r²SCAN+rVV10 predicts that Li-B codoped zincblende ZnO with 25% and 25% of the cations replaced, respectively (relaxed lattice parameters and positions (zero stress), one Zn24Li12B12O48 SQS, no configurational averaging) has an effective coordination number of O of 2.1 and a mean bond length of O of 1.567 Å.
r²SCAN+rVV10 gives wurtzite ZnO with Na on 25% of the cation sites and B on 25% of the cation sites (stress-free, one quasi-random Zn24Na12B12O48 cell) an effective coordination number of O of 1.8 and a mean bond length of O of 1.554 Å.
r²SCAN+rVV10 predicts that (Mg, W) co-doped monoclinic HfO2 (P21/c) with 3.12% Mg and 3.12% W on the cation sites (relaxed lattice parameters and positions (zero stress), one Hf30MgWO64 SQS, no configurational averaging) has an effective coordination number of O of 3.4 and a mean bond length of O of 2.117 Å.
r²SCAN+rVV10 gives polar orthorhombic (Pca21) HfO2 with Al on 9.38% of the cation sites and V on 9.38% of the cation sites (relaxed lattice parameters and positions (zero stress), one Hf26Al3V3O64 SQS, no configurational averaging) an effective coordination number of O of 2.9 and a mean bond length of O of 2.044 Å.
r²SCAN+rVV10 predicts that polar orthorhombic Hf0.5Zr0.5O2 (space group 29) with cation-site Ba at 6.25% and compensating O vacancies on 3.12% of the O sublattice (coherent with the (001) plane of the polar phase at 0% biaxial strain, in its own most stable orientation, one SQS supercell (Hf15Zr15Ba2O62)) has an effective coordination number of O of 3.2 and a mean bond length of O of 2.133 Å.